Computed values

r²SCAN+rVV10 predicts that Co2Al5 in P63/mmc has a lattice parameter a of 7.600 Å and a c lattice constant of 7.508 Å. When it is measured, a = 7.672, c = 7.605 Å.